DFT results

compound	system	functional	remark	transition-state energy relative to that on the clean surface, both referenced to the gas phase [eV]
the reaction Ir(C2H4)2(acac)* + O* → Ir(CH3C(O)CC(CH3)O)(C2H4)2* + OH* on Ir(111) precovered with 7.4 O per nm²	1.61 nm² cell, acac: acetylacetonate	r2SCAN+rVV10//rev-vdW-DF2	the same calculation in rev-vdW-DF2 missed its lab check on clean surfaces' barriers; the clean surface's cell may differ in width	1.32
CH3OH(ads) → CH2OH(ads) + H(ads) on chd-precovered (1.9 nm⁻²) Ru(0001)	1.59 nm² cell, chd: 1,3-cyclohexadiene	rev-vdW-DF2	this method missed its lab check on clean surfaces' barriers; the clean surface's cell may differ in width	0.26
reaction Ti(N(CH3)2)3(Cp)* → Ti(CH3NCH2)(N(CH3)2)2(Cp)* + H* on Si-terminated C54-TiSi2(111) precovered with 2.8 (Cp) per nm²	surface cell area 1.82 nm²	RPBE//rev-vdW-DF2	it binds differently on the clean surface	0.43
surface reaction CH3OH* → CH3* + OH* on Rh(211) precovered with 1.7 (EtCp)/nm²	surface cell area 1.78 nm²	RPBE//rev-vdW-DF2	a lower path, on which other bonds change too, may exist; the clean surface's cell may differ in width	0.29
reaction Mo((CH3)3CN)2(N(CH3)2)2* → Mo((CH3)3CN)(N(CH3)2)2* + (CH3)3CN* on Si-terminated tetragonal MoSi2(112) precovered with 19.4 Mo per nm²	surface cell area 1.65 nm²	RPBE//rev-vdW-DF2	the clean surface was searched harder than the layer; only an estimate, as no saddle converged; the clean surface's value is doubtful	-3.44
CH3CH(CH3)OH* → CH3C(CH3)OH* + H* on ethylbenzene-precovered Mo(110) (1.7 molecules/nm²)	1.75 nm² cell, PhEt: ethylbenzene	RPBE//rev-vdW-DF2	the search may have missed a lower arrangement of the layer; the clean surface's cell may differ in width	0.58
splitting of surface-bound MoO2Cl2 into adsorbed MoO2Cl and one chlorine adatom on the silicon-terminated (110) face of Mo3Si precovered with 5.9 iodine atoms per square nanometer	surface cell area 1.35 nm²	r2SCAN+rVV10//rev-vdW-DF2	the same calculation in rev-vdW-DF2 missed its lab check on clean surfaces' barriers; the barrier may be far too high, as the path may not begin at the reactant's lowest pose; the layer rearranges into a higher form than its reference, and a lower one may exist; it binds differently on the clean surface	3.18
Si2Cl6(ads) → SiCl2SiCl3(ads) + Cl(ads) on acac-precovered (1.9 nm⁻²) Ni/Si-terminated NiSi(111)	1.54 nm² cell, acac: acetylacetonate	r2SCAN+rVV10//rev-vdW-DF2	the same calculation in rev-vdW-DF2 missed its lab check on clean surfaces' barriers; the clean surface's cell may differ in width	0.28